DFT results

We ran r2SCAN meta-GGA on C on O's site next to C on Si's site in α-quartz SiO2 [P3221] (charge +1, C1 symmetry, local vibrational mode: the 2nd highest of 3, shared by the defect's C and C) and found that its share of the mode's kinetic energy (on the defect's C with the shorter distance to its nearest O) is 0.50, its share of the mode's kinetic energy (on the defect's C with the longer distance to its nearest O) is 0.17, its share of the mode's kinetic energy (on an O 1.28 Å from the defect's C, the higher in share of 2 such) is 0.14, its share of the mode's kinetic energy (on an O 1.28 Å from the defect's C, the lower in share of 2 such) is 0.10, its share of the mode's kinetic energy (on an O 1.35 Å from the defect's C) is 0.07 and its angle of the motion from the c axis (for the defect's C with the shorter distance to its nearest O) is 13 degrees.

When the fluorine-vacancy pair (F_O–V_O) in alpha-aluminum oxide [R3̄c, No. 167] (in its lowest form at each charge) is calculated with HSE06 hybrid DFT (remark: the supercell may bias an open shell's anisotropy; not checked against measurements), the transition level above the valence band top at a hydrostatic volume change of -1.5% (0/-1) is 7.193 eV, the transition level above the valence band top at a hydrostatic volume change of +1.5% (0/-1) is 6.966 eV, the transition level above the valence band top at -2% biaxial strain in the (001) plane (0/-1) is 7.128 eV, the transition level above the valence band top at +2% biaxial strain in the (001) plane (0/-1) is 6.701 eV, the transition level above the valence band top at -1% strain under uniaxial stress along [100] in the most favourable orientation (0/-1) is 7.088 eV and the transition level above the valence band top at +1% strain under uniaxial stress along [100] in the most favourable orientation (0/-1) is 6.988 eV.

We ran HSE06 on r²SCAN geometries on a Zn atom (bonded to 4 O at 1.89 to 2.08 Å) in amorphous InGaZnO₄ cooled from the melt at 270 K/ps (defect-free, quenched sample 6) (remark: such values missed their lab check; a learned potential made the glass; the sign means little, as η is near 1) and found that its quadrupole coupling C_Q of ⁶⁷Zn is -35.6 MHz.

We ran r²SCAN-D4//ωB97X-D3(BJ) on gaseous Ti(OtBu)2 (name: bis(tert-butoxo)titanium) (remark: not checked against measurements) and found that its vertical ionization energy is 6.32 eV, its adiabatic ionization energy is 5.96 eV, its vertical electron affinity is 0.35 eV, its adiabatic electron affinity is 0.41 eV and its anion vertical detachment energy is 0.43 eV.

We ran r²SCAN-D4//ωB97X-D3(BJ) on the Si₂H₃⁻ + H dissociation channel of electron attachment to an isolated Si₂H₄ molecule (parent molecule: disilene) (remark: not checked against measurements) and found that its thermochemical threshold energy at 0 K is 1.15 eV.

When an O atom (bonded to 1 Ga and 2 Zn; 2.79 Å from the defect) at interstitial H (charge -1; as H on metal; nearest metals In at 1.8 Å, Ga at 2.4 Å, Zn at 2.6 Å, Zn at 2.7 Å and Ga at 3.3 Å) in a-InGaZnO (In:Ga:Zn = 1:1:4) is calculated with HSE06 on r²SCAN geometries (remark: such values missed their lab check; a learned potential made the glass; usually not the lowest form at this charge), the quadrupole coupling C_Q of ¹⁷O is 4.85 MHz.

When bare Cu(111) following bromine adsorption, 18.2 × 10¹⁴ cm⁻² Br added (0.66 nm² cell) is calculated with r²SCAN+rVV10 (remark: a rebuilt layer, which a real surface needn't reach), the mean Bader charge (added Br bonded to 3 Cu) is -0.42 e and the mean Br-Cu bond length (added Br bonded to 3 Cu) is 2.472 Å.

We ran detailed balance with unit sticking on rev-vdW-DF2 on C6H6 adsorbed on Co(0001) (remark: this method missed its lab check on binding energies) and found that its log10 of the desorption rate constant in s⁻¹ (200 °C) is -1.2, its log10 of the desorption rate constant in s⁻¹ (300 °C) is 1.8 and its log10 of the desorption rate constant in s⁻¹ (400 °C) is 3.9.

We ran scalar-relativistic ωB97M-V on the Mg + Tl system (two neutral atoms in free space) (lowest electronic state found, relative to the separate atoms) (remark: not checked against measurements; lacks spin-orbit coupling, which matters here) and found that its interaction energy (0.9 Å apart) is 199.3 eV, its interaction energy (1 Å apart) is 128.4 eV, its interaction energy (1.1 Å apart) is 83.19 eV, its interaction energy (1.2 Å apart) is 54.93 eV, its interaction energy (1.3 Å apart) is 37.03 eV and its interaction energy (1.4 Å apart) is 25.46 eV.

When the Ar + La system (two neutral atoms in free space) (lowest electronic state found, relative to the separate atoms) is calculated with scalar-relativistic LDA (remark: not checked against measurements), the interaction energy (2 Å apart) is 4.240 eV, the interaction energy (2.2 Å apart) is 1.861 eV, the interaction energy (2.4 Å apart) is 0.701 eV, the interaction energy (2.6 Å apart) is 0.185 eV, the interaction energy (2.8 Å apart) is -0.003 eV and the interaction energy (3 Å apart) is -0.054 eV.

When an O atom (of a hydroxyl; neighbours In at 2.21 Å (which has 6 O), In at 2.32 Å (6 O), In at 2.34 Å (5 O); H at 0.993 Å; 0.99 Å from the defect) at interstitial H (charge +1; as a hydroxyl; nearest metals In at 2.5 Å, Ga at 2.7 Å, In at 2.7 Å, In at 2.9 Å and Ga at 2.9 Å) in a-InGaZnO (In:Ga:Zn = 2:1:2) (1 eV broadening, energy scale calibrated to ZnO's measured peak) is calculated with r²SCAN with a full core hole (remark: not checked against measurements; a learned potential made the glass), the peak cross-section of the O K-edge absorption (1st of 2 peaks) is 1.01 Mb and the peak cross-section of the O K-edge absorption (2nd of 2 peaks) is 1.30 Mb.

When the vacancy (V_C) in cubic diamond (carbon) (net spin 0 μB at charge 0 and 1 μB at charge -1, in a metastable form at charge -1) is calculated with HISS (remark: the spin is unsure; may be a broken-symmetry spin state; such values missed their lab check), the emission width at 0 K (electron capture at charge 0) is 0.23 eV and the emission width at 0 K (hole capture at charge -1) is 0.25 eV.

We ran unimolecular rate theory on ωB97M(2)//PBE0-D3(BJ) on gaseous O3 (10 Pa in 100 Pa of N2) (remark: the same calculation in ωB97M-V missed its lab check on main-group rates) and found that its log10 of an upper bound on the total one-step unimolecular decomposition rate in s⁻¹ (100 °C) is -1.8, its log10 of an upper bound on the total one-step unimolecular decomposition rate in s⁻¹ (200 °C) is 0.3, its log10 of an upper bound on the total one-step unimolecular decomposition rate in s⁻¹ (300 °C) is 1.6, its log10 of an upper bound on the total one-step unimolecular decomposition rate in s⁻¹ (400 °C) is 2.5 and its temperature at which an upper bound on the total one-step unimolecular decomposition rate reaches 0.01 s⁻¹ is 90 °C.

When boron at an interstitial site (Bᵢ) in baddeleyite-type hafnia (charge -2, spin 1/2, about C1 symmetry, nucleus: O with 1 B at 1.48 Å and 3 Hf at 2.08 to 2.24 Å, 1.48 Å from the atom with the most spin) is calculated with HSE06 hybrid DFT (remark: this charge is never the stable one), the isotropic ¹⁷O hyperfine coupling a is -11.2 MHz, the axial ¹⁷O hyperfine coupling b (A∥ = a + 2b) is -13.6 MHz, the quadrupole coupling eQVzz/h of ¹⁷O is -1.83 MHz, the field-gradient asymmetry η is 0.22, the net spin on the atom (in its Voronoi cell) is 0.085 electrons and the net s spin on the atom (in its PAW sphere) is 0.002 electrons.

We ran ωB97M-V//ωB97X-D3(BJ) on the gas-phase dissociation Si(O)Me⁻ → SiO⁻ + CH3 (remark: not checked against measurements) and found that its dissociation energy at 0 K is 2.78 eV.

When F on C's site next to a vacancy of C in 4H-SiC [P63mc] (4H polytype, charge +2, spin 1/2, on the quasi-cubic site of C and the quasi-cubic site of C, about C1 symmetry) is calculated with DD-PBE0 on HSE06 geometries, the net spin on all the C atoms is 0.34 electrons, the net spin on all the F atoms is 0.00 electrons and the net spin on all the Si atoms is 0.66 electrons.

When the gas-phase dissociation SbCl2(SMe)⁺ → SbCl2⁺ + SMe is calculated with ωB97M-V//ωB97X-D3(BJ) (remark: not checked against measurements), the dissociation energy at 0 K is 1.82 eV.

When the initial uptake of (diisopropylamino)silane with no inhibitor on bare Cu(111) against SiOCH (modelled by methylated amorphous SiO₂ with 2.8 Si-CH₃ and 1.4 OH per nm²) (precursor at 10 Pa) is calculated with transition-state theory on optB88-vdW//r²SCAN+rVV10 (no better than guessing on published processes) (remark: r2SCAN+rVV10 missed its lab check on sticking probabilities; first steps on ideal surfaces, not a film's selectivity; one patch of a glass that a learned potential made; the slab may have a lower form; this approach missed its lab check on selectivity; uptake on Cu(111) may be too high), the log10 of the uptake rate on Cu(111) over that on SiOCH (150 °C) is 0.7, the log10 of the uptake rate on Cu(111) over that on SiOCH (250 °C) is 1.8 and the log10 of the uptake rate on Cu(111) over that on SiOCH (350 °C) is 2.6.

We ran r2SCAN meta-GGA on a random wurtzite Ga0.917In0.083N alloy and found that its mean Bader charge of Ga is 1.66 e, its mean Bader charge of In is 1.58 e and its mean Bader charge of N is -1.66 e.

We ran r2SCAN meta-GGA on an arsenic antisite on the indium site (As_In) in CuAu-I ordered InGaAs₂ (In and Ga in alternate (001) planes (the real alloy is mostly random), charge +2) (remark: such values missed their lab check; one k-point can split like atoms by about 0.3 eV) and found that its initial-state As 3d binding-energy shift from the perfect crystal (one atom 0.0 Å from the defect's centre) is 2.64 eV and its initial-state As 3d binding-energy shift from the perfect crystal (mean over 4 atoms 2.5 Å from the defect's centre) is 1.22 eV.

We ran r²SCAN on HSE06 geometries on the germanium-zinc pair (Ge_Si–Zn_Si) in silicon (charge -1, spin 1/2, about Cs symmetry, nucleus: Si with 4 Si at 2.35 to 2.36 Å, 3.81 Å from the atom with the most spin) (remark: sensitive to the k-mesh; the isotropic part lacks core polarization) and found that its isotropic ²⁹Si hyperfine coupling a is -18.2 MHz and its axial ²⁹Si hyperfine coupling b (A∥ = a + 2b) is -4.47 MHz.

We ran r²SCAN-D4/SMD//B3LYP-D4 on Si–Ge bond oxidation by peracetic acid in water (SiH₂(OH)–GeH₃ cluster model of SiGe) (3 further explicit waters, etchant at 1 mol/L, multistep oxidation) (remark: this method missed its lab check) and found that its Gibbs energy of the reactant complex relative to the separated reactants (25 °C) is 13.7 kJ/mol, its Gibbs energy of the first transition state relative to the separated reactants (Si-O forms and 2 H transfers, 25 °C) is 57.3 kJ/mol, its Gibbs energy of the first intermediate relative to the separated reactants (adduct, 25 °C) is 55.0 kJ/mol, its Gibbs energy of the second intermediate relative to the separated reactants (adduct, 25 °C) is 30.5 kJ/mol, its Gibbs energy of the third transition state relative to the separated reactants (Si-O forms, Ge-O forms, Si-Ge breaks and O-O breaks, 25 °C) is 39.3 kJ/mol and its Gibbs energy of the product complex relative to the separated reactants (25 °C) is -436.2 kJ/mol.

When the gas-phase dissociation Hf(CH2tBu)Cl3 → HfCl3 + CH2tBu is calculated with ωB97M-V//ωB97X-D3(BJ) (remark: not checked against measurements), the bond dissociation energy at 0 K is 3.31 eV.

When [Ti(C₂O₄)(OH)(H₂O)₃]⁺ dissolved in water (distorted octahedral, singlet, ligand bound by 2 carboxyl O; ligand, in any protonation state: oxalate) is calculated with B3LYP-D4/C-PCM with no outer waters, the bond length from Ti to the ligand's carboxyl O is 1.936 Å, the bond length from Ti to hydroxide is 1.754 Å, the shortest bond length from Ti to water is 2.071 Å and the longest bond length from Ti to water is 2.109 Å.

We ran r2SCAN meta-GGA on hydrogen at an interstitial site (Hᵢ) in tungsten [Pm3̄n, No. 223] (another low site, H next to 4 W, 1.75 Å from the nearest ideal W site) and found that its Bader charge of H is -0.55 e and its Bader volume of H is 3.4 Å³.

We ran r2SCAN meta-GGA on interfacial S at coincident Rh(111)/Ti(0001) (most stable interstitial site, one solute atom per 1.00 nm², matched at 16:13 surface cells, rotated by 13.9°, Ti strained by 1.6% and 1.6%) (remark: not checked against measurements; an idealized interface, with no sites tried inside the Ti; a lower, rearranged form isn't counted) and found that its segregation energy from a substitutional site in bulk Rh (negative if bound) is -1.17 eV.

We ran r2SCAN meta-GGA on one He atom captured by the Al monovacancy in copper dialuminide [I4/mcm, No. 140] (He next to 9 Al and 4 Cu) and found that its shortest He-Al distance is 2.51 Å, its shortest He-Cu distance is 2.80 Å and its distance of He from the nearest ideal Al site (a vacated one) is 0.50 Å.

When arsenic at an interstitial site (Asᵢ) in bixbyite indium(III) oxide [Ia3̄, No. 206] is calculated with r²SCAN with HSE06 band edges (remark: a lower state may be missing; an unsure finite-size correction; such peaks were too low in GaN), the emission peak if radiative (electron capture at charge +5) is 1.29 eV.

When one H2 molecule in glassy SiO_x at x = 1.75 (Si₄₀O₇₀ structural model) (at one cell's bottleneck, in a ring of 7 Si and 5 O atoms, centred 1.91 Å from the nearest atom of the undisturbed glass, closest contact H to O 2.19 Å) is calculated with r²SCAN+rVV10 (remark: not checked against measurements; the glass is a bond-switching model), the barrier to permeation (highest point of the easiest path through the glass, relative to the free gas) is 0.54 eV, the barrier to diffusion (highest point of the easiest path through the glass, relative to the lowest site) is 0.67 eV and the zero-point correction to the barrier to permeation is 0.13 eV.

We ran rev-vdW-DF2 on the reaction AlHBr2* → AlBr2* + H* on Al-terminated Al3Ti(110) (remark: this method missed its lab check) and found that its activation barrier from the adsorbed reactant is 0.40 eV and its energy of the transition state relative to the gas-phase reactant is -1.72 eV.

When the gas-phase dissociative electron attachment e⁻ + SiCl3I → SiCl3 + I⁻ is calculated with ωB97M-V//ωB97X-D3(BJ) (remark: not checked against measurements), the thermochemical threshold energy at 0 K is 0.15 eV.

When an N atom (bonded to 2 C and Zr, and to Rh of the surface; one of 3 alike) of intact adsorbed Zr(NMe2)4 on bare Rh(111) surface (coverage 1.01 per nm²) is calculated with PBEsol ΔSCF on r²SCAN+rVV10 geometries (remark: not checked against measurements), the core-level N 1s binding-energy shift (relative to N bonded to 2 C and Zr in gaseous Zr(NMe2)4, after adding the adsorbate-free surface's work function) is 0.90 eV.